DFT results

DFT (PBEsol) predicts that diffusion of the pair of substitutional Cu and a vacancy on Si sites along the (211) twin boundary in C11b MoSi2 (remark: not checked against measurements) has an Em along [1-20] of 1.37 eV, an Em along [21-5] of 1.71 eV and a lowest-direction migration energy relative to bulk of 0.85 eV.
DFT (PBEsol) gives the Si adatom on Ni/Si-terminated δ-Ni2Si(101) (ideal cut, lowest-energy termination) (remark: the same calculation in r2SCAN missed its lab check on pure metals' adatoms) a migration barrier parallel to [010] of 0.84 eV and a total activation energy of diffusion (E_form + E_mig) in the [010] direction, stoichiometric crystal at 300 °C of 1.03 eV.